Computed values

orthorhombic Ni3B (Pnma) (geometry optimized at the r²SCAN level, axis convention c < a < b) was studied in LAK, where its ballistic conductance per area (across the (111) plane) equals 0.708 ×10¹⁵ S/m².

Within r2SCAN meta-GGA, an extra La atom in amorphous Si3N4 (mean over cells' lowest sites) (remark: not checked against measurements; a learned potential made the glass; the guest binds to a flaw of the glass in some cells; a charge between them is left out, as it didn't stay on the guest) is found to have a transition level above valence band (+3/+1) of 0.94 eV.

One H2 molecule in carbon-bridged OSG (SiCOH) with bridging CH2:O = 1:3 (model Si32C16O48H32) (bottleneck geometry for a single cell: centre to nearest atom of the empty glass 2.48 Å, ring composition 7 Si and 7 O, shortest guest–glass separation H···O 2.25 Å) was studied in PBE0-D3(BJ) on r2SCAN+rVV10 geometries (remark: not checked against measurements; the glass is a bond-switching model), where its barrier to permeation (highest point of the easiest path through the glass, relative to the free gas) equals 0.09 eV and its barrier to diffusion (highest point of the easiest path through the glass, relative to the lowest site) equals 0.23 eV.

Within harmonic transition-state theory on rev-vdW-DF2, the reaction Al(CH3CH(CH2)CH3)(CH2CHCH2)* → Al(CH3CH(CH2)CH3)* + CH2CHCH2* on Al/Ni-terminated NiAl(110) (remark: this method missed its lab check on barriers; no saddle was found on the path) is found to have a log10 of the forward rate constant in s⁻¹ (200 °C) of 9.8, a log10 of the forward rate constant in s⁻¹ (300 °C) of 10.3, a log10 of the forward rate constant in s⁻¹ (400 °C) of 10.8 and a log10 of the backward rate constant in s⁻¹ (300 °C, per site at unit coverages) of 11.0.

Within LAK on r2SCAN geometries, an In atom (bonded to 6 O at 2.14 to 2.27 Å) in amorphous 5:1:3 indium-gallium-zinc oxide (pristine structure from quench run 4) (remark: such values missed their lab check, which had only other elements; a learned potential made the glass) is found to have a quadrupole coupling C_Q of ¹¹⁵In of 65 MHz.

Within r2SCAN meta-GGA, In2O3 (Ia-3) at a substitutional H doping level of 1.9×10²¹/cm³ (4.17% of O positions) (periodic array of neutral dopants, at the undoped r2SCAN lattice, site symmetry 1) (remark: not checked against measurements) is found to have a mean nearest-neighbor distance of H of 2.292 Å, a shortest nearest-neighbor distance of H of 2.030 Å, a longest nearest-neighbor distance of H of 2.503 Å, a displacement of H from the lattice site of 0.22 Å and a mean nearest-neighbor distance of the replaced atom in the undoped host of 2.188 Å.

Within HSE06 + transition-state theory with r2SCAN prefactors, interstitial H in amorphous In-Ga-Zn oxide (In:Ga:Zn = 5:1:6) (mean over samples) (remark: a learned potential made the glass; the activation energy is too high, to judge by measurements) is found to have an activation energy of the defect's diffusivity (charge +1, 100 to 400 °C) of 1.06 eV.

Within optB86b-vdW, a bilayer of WSSe (S-W-Se from the bottom) in AbA CbC stacking (stacking listed bottom to top, anions in uppercase) (remark: not checked against measurements) is found to have a calculated band gap of 1.09 eV.

Within rev-vdW-DF2, adsorbed Rh(CH2CHCH)(CO)2 on Rh(211) is found to have a net Bader charge on the adsorbate of -0.38 e, a work function change on adsorption (one adsorbate per 1.07 nm²) of 0.08 eV and a highest harmonic wavenumber of the adsorbate of 3130 cm-1.

Within DFT-LDA, rock-salt GaN co-doped with 8.33 at.% Zn and 8.33 at.% Zr (cation basis) (σ = 0, single SQS configuration, Ga40Zn4Zr4N48) (remark: not checked against measurements) is found to have a lattice constant a of 4.233 Å.

the gas-phase dissociation SnMeI2 → SnI2 + CH3 was studied in ωB97M-V//ωB97X-D3(BJ) (remark: not checked against measurements), where its bond dissociation energy at 0 K equals 1.14 eV.

the reaction CH3CH2CH2* → CH3CHCH2* + H* on Al/Sc-terminated Al3Sc(111) was studied in harmonic transition-state theory on RPBE//rev-vdW-DF2, where its log10 of the forward rate constant in s⁻¹ (200 °C) equals 6.4, its log10 of the forward rate constant in s⁻¹ (300 °C) equals 7.7, its log10 of the forward rate constant in s⁻¹ (400 °C) equals 8.6 and its log10 of the backward rate constant in s⁻¹ (300 °C, per site at unit coverages) equals 9.6.

splitting of chemisorbed SiCl3OH into adsorbed SiCl2OH and a chlorine adatom on Si-terminated MoSi2(112) with the tetragonal structure was studied in optB88-vdW//rev-vdW-DF2 (remark: the same calculation in rev-vdW-DF2 missed its lab check), where its activation barrier from the adsorbed reactant equals 0.74 eV and its energy of the transition state relative to the gas-phase reactant equals 0.10 eV.

Within ωB97X-D3(BJ), gaseous c-C5H10 (name: cyclopentane) is found to have a Hirshfeld charge on each CH2 group of 0.00 e.

Within HSE06 on r2SCAN+rVV10 geometries, ferroelectric orthorhombic (Pca2_1) HfO2 with 3.12% uncompensated oxygen vacancies (per O site) ((001) film at 0% biaxial strain, Hf32O62 cell, uniform polarization reversal with the polar and spacer layers swapping roles) is found to have a calculated band gap (at the transition state) of 2.33 eV.

Within r2SCAN+rVV10, H2 adsorbed on hydroxylated anatase TiO2(001), with 4.7 terminal OH per nm² (coverage 0.78 per nm², intact) (remark: the real surface's reconstruction is left out) is found to have a net Bader charge on the adsorbate of 0.01 e and a vacuum level shift on adsorption of 0.00 eV.

Within PBE0-D3(BJ)/SMD//B3LYP-D4, the aq. reaction producing SiH3(CH3) + SiF3(OH) from SiF3(CH2SiH3) + H2O (solutes in molecular (undissociated) form, 1 M in pure water, implicit solvation only) (remark: checked against only a few measurements) is found to have a Gibbs energy of reaction at 25 °C of -76.3 kJ/mol.

The nearest metal to an H on metal at interstitial H (charge -1) in amorphous Ga-Zn oxide (Ga:Zn = 1:1) was studied in r2SCAN meta-GGA (remark: such values missed their lab check; a learned potential made the glass; some sites include a lasting rearrangement of the glass; most sites probably have a lower form), where its size of the quadrupole coupling C_Q of ⁶⁷Zn (mean over 6 sites where that is Zn) equals 25.8 MHz, its size of the quadrupole coupling C_Q of ⁶⁷Zn (lowest of 6 sites where that is Zn) equals 18.9 MHz, its size of the quadrupole coupling C_Q of ⁶⁷Zn (highest of 6 sites where that is Zn) equals 33.4 MHz and its scatter (1σ) of the size of the quadrupole coupling C_Q of ⁶⁷Zn (over 6 sites where that is Zn) equals 5.0 MHz.

Within DFT-LDA, TiO2 (anatase, 8 f.u.) with Ti partially replaced by 1 Ca and 2 Ta (lowest-energy configuration found, zero stress, space group P1, axes of the ideal anatase cell with a ≤ b) (remark: not checked against measurements; includes local shifts around the defects) is found to have a mean polar displacement of Ti along a of 0.005 Å, a mean polar displacement of Ti along b of 0.020 Å and a mean polar displacement of Ti along c of 0.078 Å.

rutile TiO2 with 1 S for O in 8 formula units (stress-free, space group Cm, the ideal rutile cell's axes a ≤ b) was studied in DFT-LDA (remark: the same calculation in r2SCAN+rVV10 missed its lab check; the cell is polar, so this may be a frozen ferroelectric's response; undoped rutile TiO2 comes out much too soft), where its soft-mode frequency along a equals 89 cm-1, its soft-mode frequency along b equals 80 cm-1, its soft-mode frequency along c equals 108 cm-1, its soft-mode share of the ionic permittivity along a equals 0.14, its soft-mode share of the ionic permittivity along b equals 0.11 and its soft-mode share of the ionic permittivity along c equals 0.28.

Cl_i in an m-ZrO2(010) stack between TiN(001) electrodes with 5.5 O/nm² in excess (interface #1, 2.3 Å from the electrode's outermost atomic layer, 9.2×10¹³/cm²) was studied in LAK (remark: one site in one model), where its number of Bader electrons that the electrode gains from the defect equals -0.53 and its Bader charge of the Cl atom equals -0.68 e.

Within r2SCAN-D4//ωB97X-D3(BJ), the reaction SnFBr2(g) → SnFBr(g) + Br(g) (remark: not checked against measurements) is found to have a bond dissociation energy at 0 K of 1.50 eV.

A surface O atom (bonded to 2 Zr; level with the surface's top heavy atom; one of 3 alike) of bare monoclinic ZrO2(-111) was studied in HSE06 ΔSCF on r2SCAN+rVV10 geometries (remark: its lab check passed, but had no case like this), where its core-level O 1s binding energy (from the vacuum level, calibrated to one measured line) equals 534.17 eV and its core-level O 1s binding-energy shift (relative to the substrate's own line) equals -1.01 eV.

The reaction Al(OCH3)* + F* + Si(CH3)3(OCH3)(g) → Al(OCH3)2* + SiF(CH3)3(g) at a top Al atom (originally bonded to 2 O and 2 F) on a-Al2O3 with 7.2 F/nm² (periodic surface cell, 1.11 nm² in area) was studied in rev-vdW-DF2//r2SCAN+rVV10 (remark: not checked against measurements; one patch of a glass that a learned potential made; the surface is metastable, as it has a lower form), where its reaction energy of the ligand's uptake equals -0.09 eV.

Within HSE06 hybrid DFT, a substitutional Ga impurity at the Nb site in ζ-Nb2O5 (remark: a further charge may be stable) is found to have a highest stable charge of 0.00 e and a lowest stable charge of -2 e.

B on C's site next to a vacancy of C in C (Fd-3m) (in its lowest form at each charge) was studied in HSE06 hybrid DFT (remark: it may have changed its form), where its change in formation energy at -2% biaxial strain in the (001) plane in the most favourable orientation (charge 0) equals -24 meV.

rock-salt AlN co-doped with 8.33 at.% Ca and 8.33 at.% Ge (cation basis) (σ = 0, single SQS configuration, Al40Ca4Ge4N48) was studied in DFT (PBEsol) (remark: the same calculation in HSE06 missed its lab check), where its calculated band gap (counting any defect levels) equals 2.61 eV.

C15 Al2Sc (Fd-3m) was studied in RPBE (remark: not checked against measurements), where its product ρλ of resistivity and mean free path (constant mean free path) equals 14.1 ×10⁻¹⁶ Ω m².

A H interstitial next to a substitutional C impurity at the N site in orthorhombic Si2N2O (Cmc21) (charge -1, spin 1/2, about C1 symmetry, nucleus: Si with 1 O at 1.64 Å, 2 N at 1.73 to 1.74 Å and 1 C at 1.78 Å, 2.44 Å from the atom with the most spin) was studied in HSE06 hybrid DFT (remark: this charge is never the stable one), where its net spin on the atom (in its Voronoi cell) equals 0.025 electrons, its net p spin on the atom (in its PAW sphere) equals 0.007 electrons and its net d spin on the atom (in its PAW sphere) equals 0.006 electrons.

Within PBEsol ΔSCF on r2SCAN+rVV10 geometries, a C atom (in C4H15HfN4; bonded to 3 H and N; one of 4 alike) of the adsorbed product of the step N-Hf(NMe2)3* + N2H4 → N-Hf(NMe2)2(NHNH2)* + HNMe2 (earlier: Hf(NMe2)4 binds at N-H and loses NMe2 as HNMe2) on β-Si3N4(0001) surface with 6.0 NH2 and 6.0 NH groups per nm² (adsorption density 0.67 nm⁻²) (remark: not checked against measurements; the product may have lower forms) is found to have a core-level C 1s binding-energy shift (relative to C bonded to 3 H and N in gaseous Hf(NMe2)4) of -1.74 eV.

the gas-phase dissociative electron attachment e⁻ + ReOCl2 → ReCl2⁻ + O was studied in ωB97M-V//ωB97X-D3(BJ) (remark: not checked against measurements), where its thermochemical threshold energy at 0 K equals 4.01 eV.

An O atom (bonded to 2 In and 2 Zn; 3.35 Å from the defect) at interstitial H (charge -1; as a hydroxyl; nearest metals Zn at 2.4 Å, In at 2.5 Å, Zn at 2.6 Å, In at 2.6 Å and Zn at 2.8 Å) in amorphous In-Zn mixed oxide with a molar In-to-Zn ratio of 1:3 was studied in HSE06 on r2SCAN geometries (remark: such values missed their lab check; a learned potential made the glass; metals trap two of the electrons, and in HSE06 such forms are almost never as stable as charge +1; includes a lasting rearrangement of the glass), where its quadrupole coupling C_Q of ¹⁷O equals 1.88 MHz.